First-principles data

Calculations on Nb1 P1 S1 (Immm) (r2SCAN structure, axes a < b < c) with r2SCAN + Boltzmann transport with a constant mean free path (remark: this method missed its lab check; so anisotropic that a polycrystal's value can lie far from the mean) yield an apparent carrier density 1/(e·abs(⟨RH⟩)) at 295 K of 1.31 ×10²² cm⁻³ and a Hall mobility per nm of mean free path at 295 K of 2.09 cm2/V·s.